| Crystal | Space group | Case | Method | Remark | EA [eV] | measured |
|---|---|---|---|---|---|---|
| chalcopyrite AgGaS2 | - | (110) face, 10.0-Å-thick slab | r2SCAN meta-GGA | - | 4.1 | - |
| Bi2SSeTe | R3m | two-dimensional structure, thickness of 2 layers | r2SCAN meta-GGA | doubtful | 5.3 | - |
| HfZrO4 | Pmmn | (100) face, 5.4-Å-thick slab | HSE06@PBE | - | 1.5 | - |
| Y4InN5 | Immm | (010) surface, 7.3 Å film | DFT (PBEsol) | - | 2.8 | - |
| YScN2 | C2/m | (010) face, 8.3-Å-thick slab | DFT-LDA | - | 2.6 | - |
| Al5PAs3Sb | Cm | (010) surface, 4.1 Å film | DFT-LDA | - | 3.8 | - |
| SnSi5 | Imm2 | (010) face, d_slab = 5.9 Å, hydrogen termination | r2SCAN meta-GGA | - | 3.1 | - |
| PbBr2 | Cmce | sheet, 1 layer | DFT-LDA | - | 4.4 | - |
| CdHgSeTe | R3m | (11-20) face, 8.9-Å-thick slab | rev-vdW-DF2 | - | 4.5 | - |
| vacancy-ordered double perovskite Rb2TiCl6 | - | (111) face, 5.7-Å-thick slab | DFT-LDA | - | 4.7 | - |
| ZrO2 | P4_2/nmc | (100) face, 7.2-Å-thick slab | DFT (PBEsol) | doubtful: the cells may differ in a second way, such as a distortion that only some of them made, so their differences needn't come from the stated change | 2.5 | ZrO2 (phase not stated): electron affinity 2.4 eV |
| MgCdS2 | P3m1 | (11-20) face, 6.1-Å-thick slab | DFT (PBE) | - | 3.7 | - |
| La2SO6 | C2/c | (001) face, 12.1-Å-thick slab | DFT (PBE) | - | 1.1 | - |
| CsScF4 | I-4m2 | (100) face, 4.1-Å-thick slab | DFT (PBE) | - | 1.7 | - |
| HgZnSeTe | R3m | (11-20) face, 4.3-Å-thick slab | HSEsol | - | 3.6 | - |
| GaAlN2 | P3m1 | (11-20) face, 4.8-Å-thick slab | HSE06@PBE | - | 3.6 | - |